Compound; Space group; Case; Method; Remark; Upper cutoff frequency for 50% of the cumulative phonon thermal conductivity [THz]; Phonon mean free path ℓ at which the normalised accumulated κ is 50% [nm]
ZnInGaO4; R3m; Co on In's site, ordered model, charge +1, 1 unpaired electron, no free-carrier scattering, 1e20 defects/cm³, 300 K, relaxation-time approximation; HSE06 (partly with r²SCAN force constants) + T-matrix and Boltzmann transport; "the same calculation in r2SCAN missed its lab check on dopants that give free carriers; the defect's scattering is probably a little low; leaves out scattering by the defect's spin or reorientation; the change in the bonds probably reaches beyond the atoms calculated; the real, disordered material conducts heat much less well"; 1.7; 190